r2SCAN+rVV10 predicts that the reaction [CHO2]* + Hf(NMe2)4 → NMe2* + [CHO2]Hf(NMe2)3* (Hf(NMe2)4 = tetrakis(dimethylamido)hafnium) at a full inhibitor layer of HCOOH (bound by HCOOH + OH* → CHO2* + H2O; 6.7 per nm²), less one molecule per cell, on OH-terminated amorphous HfO$_2$ (6.7 OH nm⁻²) (1.19 nm² supercell) (remark: not checked against measurements; from a constrained structure, not a true saddle; one patch of a glass that a learned potential made) has a transition-state energy relative to the separated reactants of -1.32 eV.
transition-state theory on rev-vdW-DF2//r2SCAN+rVV10 gives the reaction WF6 → WF5* + F* at a full inhibitor layer of bis(dimethylamino)dimethylsilane (bound by SiMe2(NMe2)2 → SiC4H12N* + C2H6N*; 1.3 per nm²) on clean W(110) (1.48 nm² periodic slab, gas held at 10 Pa) (remark: not checked against measurements; from a constrained structure, not a true saddle; the inhibitors move aside, over an unknown barrier; the top may be a constrained point on the way into the layer; with estimated vibrations) a log10 of the forward rate constant from the adsorbed state (s⁻¹) at 400 °C of 5.3.
transition-state theory on r2SCAN+rVV10 gives the reaction O-[C3H9Si]* + Cu(dmap)2 → O-Cu(dmap)* + [C3H9Si]dmap (Cu(dmap)2 = bis(1-dimethylamino-2-propoxo)copper) at a full inhibitor layer of (dimethylamino)trimethylsilane (bound by SiMe3(NMe2) + H* → SiC3H9* + C2H7N; 0.7 per nm²) on methylated amorphous SiO$_2$ with 2.8 Si-CH$_3$/nm² and 1.4 OH/nm² (model of SiOCH) (1.45 nm² periodic slab, gas held at 10 Pa) (remark: not checked against measurements; one patch of a glass that a learned potential made; the slab may have a lower form; with estimated vibrations) a lg(A/s⁻¹) for the forward reaction of the adsorbed reactant, T = 250 °C of 12.3 and a log10 of the forward rate constant from the adsorbed state (s⁻¹) at 250 °C of -2.0.
rev-vdW-DF2//r2SCAN+rVV10 gives the reaction CCTBA → Co2(CO)5(C6H10)* + CO* (CCTBA = dicobalt hexacarbonyl tert-butylacetylene) at a full inhibitor layer of aniline (bound by aniline → C6H6N* + ½ H2; 4.5 per nm²), less one molecule per cell, on clean TiN(100) surface (1.78 nm² supercell) (remark: not checked against measurements) a transition-state energy relative to the separated reactants of 0.99 eV, an activation energy from the adsorbed state of 1.71 eV, a ΔE$_{TS}$ = E$_{TS}$(with inhibitor) − E$_{TS}$(without inhibitor), best site on each surface of 2.39 eV and an energy change of reaction from isolated reactants to adsorbed products of 0.98 eV.